Calculated properties

According to BEEF-vdW on rescaled rev-vdW-DF2 geometries, P_Ti in TiSi2(131) (C54 phase, Si/Ti termination, site depth 0.6 Å) (indexed with a < b < c, P off-site after relaxation) (remark: the same calculation in rev-vdW-DF2 missed its lab check on pure metals; run without spin, though it may be magnetic; metastable, as the impurity lies lower away from the site) has a substitution energy of P for Ti (P referenced to gas-phase PH3 minus 3/2 H2, Ti to solid Ti) of 2.05 eV and an energy change on moving the impurity to this site from an equivalent site 4.6 Å below the surface of -1.56 eV.
At the rev-vdW-DF2 level, N in place of one Si atom 0.6 Å below the Si-terminated hexagonal MoSi2(10-11) surface (N shifts off the site during geometry optimization) (remark: this method missed its lab check on pure metals; metastable, as a structure with a displaced host atom lies over 1 eV lower) shows a substitution energy of N for Si (N referenced to gas-phase NH3 minus 3/2 H2, Si to solid Si) of 1.82 eV and an energy change on moving the impurity to this site from an equivalent site 4.5 Å below the surface of -1.70 eV.
At the rev-vdW-DF2 level, H in place of one Ni atom 4.0 Å below the Ni/Si-terminated NiSi(111) surface (axes b < a < c, H sits at the side of the vacancy, whose formation is included) (remark: this method missed its lab check on pure metals) shows a substitution energy (H taken from gaseous ½ H2, Ni returned to ferromagnetic solid Ni) of 2.38 eV.
At the BEEF-vdW on rescaled rev-vdW-DF2 geometries level, a single sulfur solute atom on a substitutional site 0.7 Å below the (10-10) surface of ruthenium (S shifts off the site during geometry optimization) (remark: the same calculation in rev-vdW-DF2 missed its lab check on pure metals) shows a S_Ru defect formation energy with chemical potentials from gas-phase H2S minus H2 for S and the elemental solid for Ru of -1.05 eV and an energy change on moving the impurity to this site from an equivalent site 4.6 Å below the surface of -3.09 eV.
At the r2SCAN+rVV10 on rescaled rev-vdW-DF2 geometries level, Ge in place of one Al atom 4.2 Å below the Al/Ni-terminated NiAl(110) surface (remark: the same calculation in rev-vdW-DF2 missed its lab check on pure metals) shows an E_f(Ge_Al) with respect to solid Ge and Al of 1.10 eV.
According to RPBE on rescaled rev-vdW-DF2 geometries, Br in place of one Mo atom 4.4 Å below the Mo(110) surface (remark: the same calculation in rev-vdW-DF2 missed its lab check on pure metals) has an incorporation energy of Br in place of Mo (Br supplied by gaseous HBr minus ½ H2, displaced atom going to crystalline Mo) of 4.09 eV.
At the RPBE on rescaled rev-vdW-DF2 geometries level, Ag substituting for one Rh atom in the first layer of the Rh(110) surface (remark: the same calculation in rev-vdW-DF2 missed its lab check on pure metals) shows an E_f(Ag_Rh) with respect to solid Ag and Rh of -0.26 eV and an energy change on moving the impurity to this site from an equivalent site 5.2 Å below the surface of -1.38 eV.
At the r2SCAN+rVV10 on rescaled rev-vdW-DF2 geometries level, stepped Ir(211) with one Ir atom at a depth of 0.7 Å replaced by F (F shifts off the site during geometry optimization) (remark: the same calculation in rev-vdW-DF2 missed its lab check on pure metals; metastable, as the impurity lies lower away from the site) shows an incorporation energy of F in place of Ir (F supplied by gaseous HF minus ½ H2, displaced atom going to crystalline Ir) of 1.72 eV and an energy change on moving the impurity to this site from an equivalent site 4.6 Å below the surface of -2.64 eV.